{"compound": "La3CoGa", "space_group": "C2/m", "method": "DFT (r2SCAN)", "plasma frequency ωp [eV]": 2.19, "square root of the mean-square Fermi velocity [×10⁵ m/s]": 2.63, "interconnect figure of merit ρλ [×10⁻¹⁶ Ω m²]": 29.7, "plasma frequency along the direction where it is lowest [eV]": 1.92, "largest principal plasma frequency [eV]": 2.58, "resistivity × MFP along the best axis [×10⁻¹⁶ Ω m²]": 22.1}
{"compound": "K2LiNiBr6", "space_group": "R-3m", "method": "r2SCAN+U+rVV10", "plasma frequency ωp [eV]": 1.30, "square root of the mean-square Fermi velocity [×10⁵ m/s]": 2.65, "interconnect figure of merit ρλ [×10⁻¹⁶ Ω m²]": 82.1, "plasma frequency along the direction where it is lowest [eV]": 0.20, "largest principal plasma frequency [eV]": 1.59, "resistivity × MFP along the best axis [×10⁻¹⁶ Ω m²]": 55.8}
{"compound": "Mg4Ag5Sn", "space_group": "P4/mmm", "method": "DFT (r2SCAN)", "plasma frequency ωp [eV]": 6.37, "square root of the mean-square Fermi velocity [×10⁵ m/s]": 10.9, "interconnect figure of merit ρλ [×10⁻¹⁶ Ω m²]": 13.8, "plasma frequency along the direction where it is lowest [eV]": 4.87, "largest principal plasma frequency [eV]": 7.00, "resistivity × MFP along the best axis [×10⁻¹⁶ Ω m²]": 11.8}
{"compound": "Ta2MnFeIr2Zn2", "space_group": "P-4m2", "method": "DFT (r2SCAN)", "plasma frequency ωp [eV]": 2.40, "square root of the mean-square Fermi velocity [×10⁵ m/s]": 2.56, "interconnect figure of merit ρλ [×10⁻¹⁶ Ω m²]": 24.7, "plasma frequency along the direction where it is lowest [eV]": 1.97, "largest principal plasma frequency [eV]": 3.08, "resistivity × MFP along the best axis [×10⁻¹⁶ Ω m²]": 16.4}